Simulation summary

Calculations on the (110) surface of Sc3BO6 (space group Pnma) with r2SCAN+rVV10 yield a specific surface energy of 1.65 J/m2. With HSE06, we obtain for Lu3Au3Sb4 (space group I-43d) a formation energy of -0.82 eV/atom. Calculations on thiogallate-type Hg2SnSe4 with HSE06 yield a net magnetization of 0.00 μB per atom. Calculations on Cd2GeS4 (space group I-4) with HSE06 with spin-orbit coupling yield a calculated E_g of 2.80 eV. Calculations on Zr2Te3 (space group P-31c) with r2SCAN yield a compression modulus of 54 GPa. With r2SCAN, we obtain for YIr3P (space group I4mm) a rigidity modulus of 83 GPa and an elastic modulus (E) of 221 GPa. With Meep, on r2SCAN, we obtain for Hf3MnCo8 (space group R3m) a contrast for dense lines and spaces on the mask of 92.9 % and a mask's best-focus shift between two pitches of 9.7 nm. Calculations on reidite (ZrSiO4) (space group I41/a) with Boltzmann equation in r2SCAN yield a relative coherence contribution to the lattice thermal conductivity at 300 K (BTE, r2SCAN) of 2.03 %, a κ_L anisotropy (max/min) at 300 K from the r²SCAN phonon BTE of 1.50, a lattice thermal conductivity along the least conductive direction at 300 K (BTE, r2SCAN) of 12.14 W/mK, an average phonon linewidth-to-frequency ratio at 300 K from the Boltzmann transport equation with r2SCAN of 0.84 %, an orientation-averaged phonon thermal conductivity at 300 K from r²SCAN Boltzmann transport calculations of 16.21 W/mK and a r2SCAN orientationally averaged lattice thermal conductivity κ_lat for 20 nm grains at 300 K of 5.99 W/mK. In experiments on ZrSiO4 (zircon, I41/amd), the thermal conductivity is 6.1 W/(m K) (ceramic).